According to GGA-PBE, the magnesium cadmium zinc sulfide MgCd2Zn2S5 [R3m] (at 6 GPa) has an orientationally averaged effective hole mass (harmonic average) of 0.490 m₀.
At the r²SCAN level, Sc3BSn [Pm-3m] (remark: without LO-TO splitting) shows a highest Γ-point phonon frequency of 482 cm^-1.